DFT results

- monoclinic WZrS4 (space group C2): MS2 (remark: doubtful: it includes the strain energy of another functional's geometry) formation energy per atom -0.6 eV/atom